r²SCAN run on 1L MoS2 with 2.9 Cl_S substitutions per nm², recoil ejection of Mo from the surface, Mo launched straight out along the surface normal, 4×Mo-S + 2×Mo-Cl bonds, 1.90 Å under the highest atom, A = 1.40 nm², T = 0 K finished: mean Mo-S bond length between it and the substrate before the kick = 2.38 Å, mean Mo-Cl bond length between it and the substrate before the kick = 2.62 Å, Bader effective charge of the struck molybdenum atom before momentum transfer = 1.08 e, mean partial charge from Bader analysis on the chlorine attached to it before momentum transfer = -0.52 e, mean partial charge from Bader analysis on the sulfur attached to it before momentum transfer = -0.57 e
r²SCAN ΔSCF on HSE06 geometries run on Si4O5N2 film on the Si(001) substrate, N atom (bonded to 3 Si at 1.75 to 1.88 Å; 2.9 Å from the defect's centre; 2.0 Å into the amorphous Si4O5N2 from the interface) at an N vacancy (charge 0; spin moment 1 μB; 1.6 Å into the amorphous Si4O5N2 from the interface) in a stack (remark: atoms' shifts narrowly missed their lab check; one small model of the interface; the mean of any spin-split line; the carrier is trapped on other atoms nearby) finished: EB − ⟨EB⟩ for N 1s (average taken inside the amorphous Si4O5N2 without the defect) = 0.05 eV
rev-vdW-DF2 run on adsorbate-free Nb(110) surface, ordered monolayer of the carboxylic acid C13H26O2 (R-COOH → RCOO* + ½ H2, R = dodecyl), coverage 4.34 molecules nm⁻², 1 per surface cell (remark: this kind of calculation missed its lab check; such tilts were far too large; a carboxylate has bent over, and binds through its carbon too) finished: chain tilt with respect to the substrate normal = 38 degrees
PBEsol on HSE06 geometries run on monoclinic HfO2 (P21/c), La on Hf's site next to Nb on Hf's site, charge +1, spin 1/2, about C1 symmetry, nucleus: O with 2 Hf at 2.04 to 2.09 Å, 1 O at 2.09 Å and 1 La at 2.35 Å, 2.09 Å from the atom with the most spin finished: isotropic hyperfine interaction with the oxygen-17 nucleus = -37.0 MHz, ¹⁷O dipolar hyperfine coupling T (A∥ = a_iso + 2T) = -65.5 MHz, electric quadrupole interaction constant eQV_zz/h of O-17 = -6.08 MHz, site spin magnetisation (Voronoi-cell integration) = 0.407 electrons
PBEsol ΔSCF on HSE06 geometries run on Al2O3 film on the Ge(001) substrate, added N atom (bonded to 3 Ge at 1.89 to 2.01 Å; 1.1 Å into the Ge from the interface) at a Ge dangling bond (backed by three Ge) with N in place of the Ge (charge 0; 1.1 Å into the Ge from the interface) in a stack (remark: atoms' shifts narrowly missed their lab check; one small model of the interface) finished: N 1s BE (vs. Ge VBM, calibrated to one measured peak) = 397.09 eV
PBEsol on HSE06 geometries run on beta-gallium sesquioxide (#12), Be_Ga–Be_Ga complex, charge -1, spin 1/2, on the Ga site with 4 O at a mean 1.84 Å and the Ga site with 4 O at a mean 1.84 Å, about Cs symmetry, nucleus: Ga with 6 O at 1.92 to 2.21 Å, 4.41 Å from the atom with the most spin, mean of 2 alike (remark: the isotropic part lacks core polarization) finished: ⁶⁹Ga isotropic hyperfine coupling = -5.25 MHz, Ga-69 dipolar hyperfine constant A_dip (A∥ = A_iso + 2A_dip) = 0.65 MHz
HSE run on 2H-aluminium nitride, Zn_Al–Zr_Al complex, charge +1, spin 1/2, about Cs symmetry, nucleus: N with 4 Al at 1.89 to 1.90 Å, 2.92 Å from the atom with the most spin finished: ¹⁴N isotropic hyperfine coupling constant = 2.63 MHz, axial part b of the ¹⁴N hyperfine interaction (A∥ = a_iso + 2b) = 2.63 MHz, CQ(¹⁴N) = 0.31 MHz, asymmetry parameter η = 0.04, site spin magnetisation (Voronoi-cell integration) = 0.046 electrons, s-orbital spin population in the atom's PAW sphere = 0.002 electrons
rev-vdW-DF2 run on H2O adsorbed on Mo(321) precovered with 1.8 acac per nm², 1.67 nm² cell, acac: acetylacetonate (remark: the layer has a lower arrangement that the search missed) finished: minimum adsorbate–surface O–Mo distance = 2.27 Å, longest oxygen-hydrogen bond length in the adsorbate = 1.01 Å
HSE06 on r²SCAN geometries run on amorphous Ga-Zn oxide (Ga:Zn = 1:1), O atom (bonded to 2 Ga and 2 Zn at 1.83 to 2.47 Å), defect-free, quenched sample 8 (remark: such values missed their lab check; a learned potential made the glass) finished: ¹⁷O quadrupolar coupling constant C_Q = 4.99 MHz
r²SCAN run on Lu-doped layered hexagonal GaN (33.3% of cation sites, layers held flat), in-plane lattice fixed to that of wurtzite (0001) at +1% biaxial strain, one Ga32Lu16N48 special quasirandom structure (remark: not checked against measurements) finished: total energy relative to the wurtzite-structure film = 297.2 meV per formula unit
detailed balance with unit sticking on optB88-vdW//rev-vdW-DF2 run on SiH2I2 surface species on ScSi(010) with Sc and Si in the topmost layer (axis lengths c < a < b) (remark: the same calculation in rev-vdW-DF2 missed its lab check on binding energies; an adsorbate has partly split; some starts fell apart, so it may be short-lived) finished: log10(kd/s⁻¹) for desorption at 200 °C = -19.5, log10(kd/s⁻¹) for desorption at 300 °C = -13.2, log10(kd/s⁻¹) for desorption at 400 °C = -8.9
LDA on r²SCAN+rVV10 geometries run on a free-standing (010) film of 6 cation layers cut from polar orthorhombic (Pca21) HfO2, polar axis c, 2×1 cell, bare, doped with 2 La for Hf and 1 O vacancy per 53 Å² cell, dopants in the middle layers (remark: not checked against measurements; includes the doped film's leaving its phase; its sign can depend on which middle layer the dopants took) finished: dopant-induced change in the vacuum energy difference across the slab (surface with higher E_vac before doping minus the opposite surface) = -1.57 eV